Simulation summary

Formula  Method  Remark  Nearest-neighbor Al distance at the saddle point of the minimum-barrier hop [Å]  Adatom height at the transition state of the easiest hop, relative to the clean surface's outermost atom [Å]  abs(m_s) of the adatom from Hirshfeld partitioning, saddle point of the lowest-barrier hop [μB]
single molybdenum adatom on Al(111) whose surface layer is a quarter Cu  r2SCAN+rVV10  functionals disagree on its spin; the added element's arrangement is assumed  2.51  1.81  3.32